DFT results

gaseous BH(NEtMe) (name: (ethylmethylamido)hydridoboron) was studied in binary-encounter-Bethe (BEB) theory on Hartree-Fock orbitals with an ωB97M-V threshold (remark: not checked against measurements), where its electron-impact ionization rate coefficient (Maxwellian electrons, kT = 2 eV) equals 5.4e-16 m³/s, its electron-impact ionization rate coefficient (Maxwellian electrons, kT = 3 eV) equals 3.1e-15 m³/s, its electron-impact ionization rate coefficient (Maxwellian electrons, kT = 5 eV) equals 1.7e-14 m³/s and its electron-impact ionization rate coefficient (Maxwellian electrons, kT = 10 eV) equals 8.5e-14 m³/s.
gaseous Ti(CF3)Cl3 (name: trichloro(trifluoromethyl)titanium) was studied in binary-encounter-Bethe (BEB) theory on Hartree-Fock orbitals with an ωB97M-V threshold (remark: not checked against measurements; Hartree-Fock's electronic state may differ from DFT's), where its electron-impact ionization rate coefficient (Maxwellian electrons, kT = 2 eV) equals 1.3e-16 m³/s, its electron-impact ionization rate coefficient (Maxwellian electrons, kT = 3 eV) equals 1.5e-15 m³/s, its electron-impact ionization rate coefficient (Maxwellian electrons, kT = 5 eV) equals 1.3e-14 m³/s and its electron-impact ionization rate coefficient (Maxwellian electrons, kT = 10 eV) equals 8.4e-14 m³/s.